Computed values

formula, symmetry, case, measured, theory, remark, IP [eV]
EuAl3B4O12, "C2, No. 5", "(110) surface plane, O termination above O, B and EuO, from the bulk band edges", -, r2SCAN meta-GGA, -, 7.1
VTi2O5, "C2/c, No. 15", "(100) surface plane, VO termination above O, from the bulk band edges", -, r2SCAN+U, -, 3.9
Ti2SrO5, "Cmcm, No. 63", "(010) surface plane, 2 O termination above Sr, from the bulk band edges", -, r2SCAN meta-GGA, -, 6.0
Ag2SeO4, "Fddd, No. 70", "(111) surface plane, Ag termination above O, from the bulk band edges", -, HSE06 hybrid DFT, -, 6.9
PdMgO3, "R3c, No. 161", "(10-14) surface plane, a half-occupied layer of O termination above O and Mg, from the bulk band edges", -, r2SCAN meta-GGA, -, 7.0
TaRhSn, F-43m, "(331) surface, ending in half a plane of Ta over Sn, from the bulk band edges", -, HSE06 hybrid DFT, -, 4.8
Ga2GeO4, "Ama2, No. 40", "(010) surface plane, Ge termination above 2 O, from the bulk band edges", -, HSE06 hybrid DFT, -, 7.2
C8H4O4Sn, C2, "(001) surface, ending in H over H and C, from the bulk band edges", -, r2SCAN+rVV10, -, 5.2
Tm(NO3)3, P21/c, "(100) surface, ending in O over O and N, from the bulk band edges", -, HSE06 hybrid DFT, 4f levels left out, 9.6
tetradymite-type Sb2Te2Se, -, "(01-18) surface plane, Te termination above Sb, from the bulk band edges", -, r2SCAN+rVV10, -, 4.6
cinnabar (HgS), -, "(10-12) surface plane, S termination above Hg, from the bulk band edges", HgS (phase not stated): ionisation energy 5.9 eV (photoelectric threshold), r2SCAN+rVV10, -, 6.1
M-type TaGdO4, "C2/c, No. 15", "(110) surface plane, GdO termination above O, from the bulk band edges", -, HSE06 hybrid DFT, -, 6.2
Dy2O2(CN2), P-3m1, "(0001) surface, ending in O over Dy, from the bulk band edges", -, HSE06 hybrid DFT, 4f levels left out, 6.8
2H-GaSb, -, "(11-20) surface plane, GaSb termination above GaSb, from the bulk band edges", GaSb (F-43m): ionisation energy 4.71 eV (photothreshold), r2SCAN+rVV10, -, 4.5
V2O3, "Iba2, No. 45", "(110) surface plane, O termination above VO, from the bulk band edges", -, r2SCAN+U, -, 4.3
ZnBeSi2As4, "I-4, No. 82", "(001) surface plane, a half-occupied layer of As termination above ZnSi, from the bulk band edges", -, r2SCAN meta-GGA, -, 5.5
CrBaF4, "I4/mcm, No. 140", "(101) surface plane, F termination above Cr, from the bulk band edges", -, HSE06 hybrid DFT, -, 6.0
ordered AgIn0.5Ga0.5TeSe, "C2, No. 5", "(20-1) surface plane, AgGaSe2 termination above AgInTe2, from the bulk band edges", -, HSE06 hybrid DFT, -, 5.8
AgInTeSe, Cc, "(11-1) surface, ending in Te over In, Te and In, from the bulk band edges", -, r2SCAN+rVV10, -, 5.3
W2Ag2O7, "P-1, No. 2", "(100) surface plane, O termination above O and O, from the bulk band edges", -, r2SCAN meta-GGA, -, 6.6
Mo2EuTlO8, "P4/nnc, No. 126", "(101) surface plane, a half-occupied layer of Tl termination above O, from the bulk band edges", -, HSE06 hybrid DFT, -, 8.3
BaTb2S4, Pnma, "(100) surface, ending in Ba over S, from the bulk band edges", -, r2SCAN+rVV10, 4f levels left out, 4.5
51R-SiC, -, "(01-12) surface plane, C (out of Si3C3) termination above SiC (out of Si5C5), Si2C2 (out of Si3C3), a half-occupied layer of Si2C2 and Si2C2, from the bulk band edges", SiC (phase not stated): ionisation energy 6.46 eV (p-type; sum of electron affinity and band gap), HSE06 hybrid DFT, -, 6.3
Bi2O5Te, "Aem2, No. 39", "(100) surface plane, 2 O termination above Bi, from the bulk band edges", -, HSE06 hybrid DFT, -, 6.0